First-principles data

CdIn2Se4 (I-42m), (101) surface, 5.3 Å film | HSE06@PBE | ionisation energy 6.48 eV
rhombohedral KNbO3 (R3m), W substituting for Nb, 1 in 7 | PET-MAD-S 1.6 (machine-learned potential) | ΔE_sub 2.20 eV
tetragonal Si2 Sn1(100) surface (I4/mmm), 6.7 Å thick film | GGA-PBEsol | average nearest-neighbor distance 2.603 Å | film thickness t from the outermost nuclear positions 6.246 Å | separation of the closest pair of atoms 2.441 Å
SnGeSi2O8 (Pm) | r²SCAN | hole effective mass (harmonic mean over directions) 1.385 mₑ
wurtzite InP(11-20) surface, 8.3 Å thick film | PBE+D4 | ionisation energy 5.40 eV; vs experiment: InP (phase not stated): ionisation energy 5.69 eV (photothreshold)
rhombohedral ordered CdAl0.5In1.5O4 (R-3m) | LDA | volume 12.7 A^3/atom
In5AlN6 (P3m1), neutral Li interstitial, 36-atom cell, from the pure elements | GGA-PBE (remark: doubtful) | E_f 0.28 eV
trigonal Al1 As2 Ga2 Sb1 (P3m1) | PET-MAD-S 1.6 (machine-learned potential) | E_form -0.40 eV/atom